DFT results

MnMoGe [F-43m] (double counting: fixed, kelvin: 600) was studied in PBEsol+DMFT at 600 K with a fixed double counting, where its share of the density of states projected onto magnetic ions at the poorer gap edge in dynamical mean-field theory (0 if there is no gap or a wide band sets it) equals 0.0 %.

Within HSE06, Li2ZrF6 [P-31m] is found to have a theoretical energy gap of 9.05 eV.

PtThSi [I4₁md] was studied in PBEsol, quasi-harmonic to first order, where its direction-averaged linear CTE at 300 K from PBEsol equals 7.6 ×10⁻⁶ K⁻¹, its average linear thermal expansion coefficient from 300 to 1000 K calculated with PBEsol equals 8.0 ×10⁻⁶ K⁻¹, its average Grüneisen parameter at 300 K (PBEsol) equals 1.79 and its PBEsol thermal pressure coefficient at 300 K equals 3.40 MPa/K.

Within HSE06, Ca2Pb7F18 [P42/mnm] is found to have a theoretical Eg (direct) of 5.97 eV.

Within r²SCAN, inverse spinel In₂MgS₄ [Imma] is found to have a ΔEf of -1.04 eV/atom.

TcMg₂NaN₄ [Pmn2₁] was studied in an independent-particle absorption spectrum (r2SCAN, shifted to HSE06's gap), where its birefringence at 589 nm equals 0.038, its n(589 nm) equals 2.53 and its theoretical energy of the absorption threshold above the fundamental gap equals 0.01 eV.

AgLiGe₂Te₃ [Cm] was studied in r²SCAN, where its magnetization M equals 0.00 μ_B/atom.

Within r²SCAN, InCdLu [P-62m] is found to have a crystal density of 9.36 g/cc, a ΔE vs. competing phases of -16 meV/atom, a cohesion energy of 3.01 eV/atom and a density of states at the Fermi level of 0.13 per eV per atom.

ScZnKSe₃ [P2₁/m] was studied in HSE06, where its theoretical Eg (direct) equals 2.60 eV.

AlScB₄ [Immm] was studied in r²SCAN, where its crystal density equals 3.42 g/cc, its ΔE vs. competing phases equals 66 meV/atom, its cohesion energy equals 5.87 eV/atom and its density of states at the Fermi level equals 0.21 per eV per atom.

Sr2GaTaO6 [I4/m] was studied in r²SCAN, where its electron band mass equals 1.57 mₑ.

IrLi₃Si [R3m] was studied in r²SCAN, where its magnetization M equals 0.00 μ_B/atom.